DFT results

Task: estimate the linear response in r2SCAN result for orthorhombic copper diselenide (CuSe₂) [Pnnm].
Answer: electron-phonon coupling λ 0.45

Task: estimate the linear response in r2SCAN result for Sc5O7 [C2/m].
Answer: electron-phonon coupling λ 0.30

Task: estimate the linear response in r2SCAN result for HfGe2 [Cmcm].
Answer: electron-phonon coupling λ 0.34

Task: estimate the linear response in r2SCAN result for orthorhombic Sr₂ZnSi₃ [Fmmm].
Answer: electron-phonon coupling λ 0.86